DFT results

HSE06 run on non-crystalline Mg₃₀.₆Si₁₆.₅O₃₁.₈N₂₁.₂ (remark: a learned potential made the glass) finished: computed E_gap (incl. tail states) = 3.56 eV
r2SCAN+D3 run on non-crystalline silicon-arsenic-tellurium-sulfur (18 at.% Si, 27 at.% As, 26.4 at.% Te and 28.6 at.% S) (remark: a learned potential made the glass) finished: ΔE_form = -0.191 eV per atom
r²SCAN run on non-crystalline Zn₁₈.₉Si₉.₄W₇.₅Mg₁.₉O₆₂.₃ (remark: a learned potential made the glass) finished: static k value = 9.69
r2SCAN with HSE06's shift run on amorphous Ag15Se72Te13 (remark: a learned potential made the glass) finished: n(1550 nm) = 3.788
r²SCAN run on non-crystalline germanium-selenium (32 at.% Ge and 68 at.% Se) (remark: a learned potential made the glass) finished: static k value = 8.47
r²SCAN run on non-crystalline Si₂₃.₇K₁₂.₉Na₆.₅O₅₇ (remark: a learned potential made the glass) finished: static k value = 6.16
r²SCAN run on non-crystalline ITZO (Zn:In:Sn = 64:30:6) (remark: a learned potential made the glass) finished: static k value = 14.8
r²SCAN run on non-crystalline Hf₃₅.₂Al₃.₉O₃₀.₅N₃₀.₅ (remark: a learned potential made the glass) finished: static k value = 24.3
r2SCAN+rVV10 run on amorphous Al48Si27Y25 oxynitride with 20% N (remark: a learned potential made the glass) finished: mass per unit volume = 3.641 g/cm^3, elastic modulus = 134 GPa, mean number of nearest neighbours around a cation = 4.75, average bond length d_avg = 1.952 Å, per-atom formation energy = -2.91 eV per atom
r2SCAN+rVV10 run on amorphous Hf95Al5 oxide (remark: a learned potential made the glass) finished: mass per unit volume = 9.187 g/cm^3, elastic modulus = 157 GPa, mean number of nearest neighbours around a cation = 6.34, average bond length d_avg = 2.095 Å, per-atom formation energy = -3.70 eV per atom
r2SCAN with HSE06's shift run on non-crystalline Si₂₁.₈Y₁₃.₉Al₁.₉O₅₃.₁N₉.₄ (remark: a learned potential made the glass) finished: computed optical band gap E_g from the Tauc plot = 5.49 eV, n(633 nm) = 1.764
r2SCAN with HSE06's shift run on amorphous Al50Si50 oxynitride with 40% N (remark: a learned potential made the glass) finished: computed optical band gap E_g from the Tauc plot = 5.35 eV, n(633 nm) = 1.803
r2SCAN+rVV10 run on amorphous Si12Ge9Te41S38 (remark: a learned potential made the glass) finished: mass per unit volume = 3.911 g/cm^3, elastic modulus = 16.2 GPa, average coordination number Z = 2.49, average bond length d_avg = 2.407 Å, per-atom formation energy = -0.236 eV per atom
r²SCAN run on amorphous cobalt-iron-tantalum (50 at.% Co, 36 at.% Fe and 14 at.% Ta) (remark: a learned potential made the glass) finished: mass per unit volume = 10.16 g/cm^3, average coordination number Z = 12.7, average bond length d_avg = 2.603 Å, per-atom formation energy = 0.0650 eV per atom
r2SCAN+D3 run on non-crystalline arsenic-antimony-sulfur (27 at.% As, 18 at.% Sb and 55 at.% S) (remark: a learned potential made the glass) finished: ΔE_form = -0.117 eV per atom
r2SCAN with HSE06's shift run on non-crystalline germanium-arsenic-tellurium-sulfur (25 at.% Ge, 5 at.% As, 30 at.% Te and 40 at.% S) (remark: a learned potential made the glass; this method failed a lab check: Tauc gap, between like materials) finished: computed optical band gap E_g from the Tauc plot = 1.05 eV